In4GaSb5 (space group I-4) was studied in DFT-r2SCAN, where its density equals 5.585 g/cm³, its mean distance to the nearest neighbour equals 2.749 Å, its lattice constant a equals 10.22 Å, its lattice constant c equals 6.472 Å and its mean distance from the Sb site to its 4 nearest neighbours equals 2.803 Å.
niobium subcarbide (space group P$\bar{3}$m1) (+2.4% biaxial strain in the (10-10) plane, other dimensions held) was studied in AM05, where its density of states within about 0.2 eV of the Fermi level equals 0.494 states/eV per atom, its mean Fermi velocity equals 2.781 10⁵ m/s, its energy relative to the unstrained cell equals 25.61 meV/atom and its mean in-plane stress, positive in tension equals 11.77 GPa.
W$_2$IrCu (space group I4/mmm) was studied in DFT-HSE06, where its formation energy equals 0.2 eV/atom.
W$_4$C$_2$SiGe (space group P$\bar{6}$m2) was studied in DFT (LDA), where its volume equals 13 Å³/atom.
Within DFT-r2SCAN, lutetium niobate (space group Cmcm) is found to have a calculated band gap of 4.7 eV.
Mg$_3$AlGaSe$_6$ (space group R3m) was studied in DFT-HSE06, where its calculated smallest direct gap equals 0.519 eV.
Within DFT-r2SCAN, GaBAs$_2$ (space group P$\bar{4}$m2) is found to have a lattice constant a of 3.661 Å, a lattice constant c of 5.363 Å, a density of 5.322 g/cm³, a mean distance to the nearest neighbour of 2.217 Å, a shortest distance from B to its first shell of neighbours of 2.161 Å and a longest distance from B to its first shell of neighbours of 2.161 Å.
Within vdW-DF-C09, Cu$_2$Zn$_3$ (space group R$\bar{3}$m) is found to have a calculated band gap of 0.0 eV.
Within DFT-PBEsol, RbKAuP (space group P21/m) is found to have an electron effective mass of 0.29 m_e.
Within DFT-r2SCAN, cobalt digermanide (space group Cmce) (+1.5% biaxial strain in the (001) plane) (remark: without LO-TO splitting) is found to have a highest zone-center phonon of 280 cm-1.
AgCdIrH6 (space group F-43m) was studied in vdW-DF2, where its electron effective mass equals 1.36 m_e.
Cu$_3$In (space group Pm$\bar{3}$m) was studied in DFT-r2SCAN, where its resistivity at 300 K equals 5 μΩ cm.